DFT results

Compound	Space group	System	Method	Input longitudinal modulus for the AMSET calculation [GPa]
magnesium antimonide MgSb	Pbca	temperature: 300, bands: hse06, carriers: electrons, doping: 19	strained cells' stresses (r2SCAN+rVV10)	69
marcasite-type ruthenium ditelluride	Pnnm	temperature: 300, bands: hse06, carriers: electrons, doping: 19	strained cells' stresses (r2SCAN)	216
NiCo3Ac3BaC8	P4_1	temperature: 600, bands: hse06, carriers: electrons, doping: 19	strained cells' stresses (r2SCAN+rVV10)	210
Ag2SiTe3	Cc	temperature: 600, bands: hse06, carriers: electrons, doping: 19	strained cells' stresses (r2SCAN)	61
silver copper scandium selenide AgCu2Sc3Se6	C2/m	-	strained cells' stresses (r2SCAN)	100
bismuth ruthenium telluride BiRuTe	P2_1/c	temperature: 600, bands: hse06, carriers: holes, doping: 19	strained cells' stresses (r2SCAN)	199
HgTe6	C2	temperature: 300, bands: hse06, carriers: electrons, doping: 19	strained cells' stresses (r2SCAN+rVV10)	43
Na3HTe	P6_3/mmc	-	strained cells' stresses (r2SCAN)	46
Sb2TeSe2	R3m	temperature: 600, bands: hse06, carriers: electrons, doping: 19	strained cells' stresses (r2SCAN+rVV10)	62
bismuth cobalt rhodium telluride Bi4CoRh3Te4	R3	temperature: 600, bands: hse06, carriers: holes, doping: 19	strained cells' stresses (r2SCAN+rVV10)	188
Zn2Sb3As	P4_1	temperature: 900, bands: hse06, carriers: electrons, doping: 19	strained cells' stresses (r2SCAN)	83
actinium cobalt carbide AcCoC2	P4_1	temperature: 600, bands: hse06, carriers: electrons, doping: 19	strained cells' stresses (r2SCAN+rVV10)	240